Calculated properties

With r2SCAN, we obtain for Ti2V4Si3C3 (space group C2/c) a mean interband ε2 from 800 to 2500 nm of 36.

Calculations on orthorhombic Al4RuBa (space group Pmma) with r2SCAN yield a mean interband ε2 from 800 to 2500 nm of 23.

With r2SCAN, we obtain for CeFeSiN (space group P4/nmm) a mean interband ε2 from 800 to 2500 nm of 17.

Calculations on tetragonal Rh3Nb2Ta (space group P4/mmm) with r2SCAN yield a mean interband ε2 from 800 to 2500 nm of 25.

With r2SCAN, we obtain for orthorhombic AlZn5Pd6 (space group Immm) a mean interband ε2 from 800 to 2500 nm of 14.

With r2SCAN, we obtain for BaSrCa2Ni (space group P4/mmm) a mean interband ε2 from 800 to 2500 nm of 28.

With r2SCAN, we obtain for monoclinic In2ZnPd8 (space group C2/m) a mean interband ε2 from 800 to 2500 nm of 35.

Calculations on tetragonal SnAl4Ga3Ba2 (space group P-4m2) with r2SCAN yield a mean interband ε2 from 800 to 2500 nm of 25.